Simulation summary

Task: estimate the DFT (r2SCAN) result for a neutral tantalum antisite on the tungsten site (Ta(W)) (site 1 of 4) in Ta2W4Mo [#8] (28-atom cell).
Answer: average outward relaxation of the first-neighbor shell around the defect 0.019 Å and max. displacement of host atoms 0.024 Å

Task: estimate the DFT (r2SCAN) result for a neutral Al vacancy (next to 6 Al, 2 Au and 2 Pd) in PdAu2Al6 [C2/m] (45-atom cell).
Answer: average outward relaxation of the first-neighbor shell around the defect -0.005 Å and max. displacement of host atoms 0.059 Å